Computed values

We ran PET-OMat-S (machine-learned potential) on neutral interstitial Bi (Biᵢ) in BiSnCuCo [#156] (pure-element reservoirs, 36-atom supercell) (remark: doubtful: the cell, or its vacuum, may be too small for this result) and found that its defect formation enthalpy ΔHf is 1.96 eV.